First-principles data

[hybrid DFT (HSE06)] Cu2Zn3HgB2Se8 in C2 (remark: doubtful: it includes the strain energy of another functional's geometry): E_mix (ref. CuHg2BSe4 and CuZn2BSe4, both I-4) = -1.482 meV/atom